DFT results

AsSb3 (No. 8) by LDA → volume per atom 27.5 Å3/atom
MnFePtNi (No. 25), under biaxial strain of +2% in the (010) plane by GGA-PBE (remark: doubtful) → volume per atom 13.4 Å3/atom